* Co diffusion along the Σ5 (001) twist GB in fcc Cu: r2SCAN (remark: this method missed its lab check) segregation energy from its most stable site in bulk Cu (negative if bound) -0.06 eV